1. bare bixbyite In2O3(111), ligand transfer O* + TaF5 → O-TaF4* + F*, which hands F to a top In atom (originally bonded to 5 O), 1.78 nm² cell: r2SCAN+rVV10 Bader charge on the reacting In atom in the transition state 1.95 e, Bader charge on the reacting O atom in the transition state -1.25 e, Bader charge on the reacting Ta atom in the transition state 3.14 e, Bader charge on the reacting F atom in the transition state -0.79 e
2. β-phase Ga₂O₃(010) surface after hydroxylation, with areal densities of 5.8 nm⁻² for terminal OH and 5.8 nm⁻² for bridging OH, reaction O-InEt2* + H2O → O-InEt(OH)* + C2H6 (co-reactant's ligand exchange; following O-H* + InEt3 → O-InEt2* + C2H6; the grafted In is bonded to one O and two OH of the surface), surface cell area 1.37 nm²: r2SCAN+rVV10 (remark: the saddle covers only a later part of the step) Bader charge on the reacting In atom in the transition state 1.63 e, Bader charge on the reacting C atom in the transition state -0.37 e